Calculated properties

Formula & Space group & expt. & Theory & Result \\
\hline
CsAgF5 & P4/nmm & - & DFT (r2SCAN) & volume 18.8 Å³ per atom \\
LiPO$_3$ & Aem2, No. 39 & LiPO3 (phase not stated): density 2.55 g/cm³ (powder, 293 K) & hybrid DFT (HSE06) & calculated least direct gap 7.89 eV; density 2.37 g/cm³; energy above competing phases 12 meV/atom \\
Rb$_2$Mn$_7$Se$_8$ & C2, No. 5 & - & r2SCAN+rVV10 & density 4.05 g/cm³; energy above competing phases 39 meV/atom; cohesive energy 3.83 eV/atom \\
BeMnSiO$_4$ & I-4, No. 82 & - & hybrid DFT (HSE06) & band gap by HSE06 4.92 eV \\